Calculated properties

trigonal RbCsB2Cl8 (P-3) / hybrid DFT (HSE06) / computed band gap Eg 7.28 eV
U2Ru3Be (R-3m) / DFT (r2SCAN) / computed band gap Eg 0.00 eV
tetragonal NaKSeO4 (I-4) / hybrid DFT (HSE06) / computed band gap Eg 5.87 eV
tetragonal ordered InAs0.5P0.5 (P-4m2) / hybrid DFT (HSE06) / computed band gap Eg 0.89 eV
tetragonal BeCdO2 (I-42d) / GW (G₀W₀@r2SCAN) / computed band gap Eg 3.38 eV
Ti6IrZn (Pm-3) / DFT (r2SCAN) / computed band gap Eg 0.00 eV
orthorhombic Al6Ga2Pt (Immm) / DFT (r2SCAN) / computed band gap Eg 0.00 eV
triclinic AgTeSe (P1) / hybrid DFT (HSE06) / computed band gap Eg 0.77 eV